compound  symmetry  case  theory  remark  defect formation enthalpy ΔH_f [eV]
Pd5CuSn2  Pbam, No. 55  neutral nitrogen interstitial defect (N_i), 32-atom simulation cell, with respect to the elemental phases  vdW-DF3-opt2  doubtful: it includes the strain energy of another functional's geometry  2.98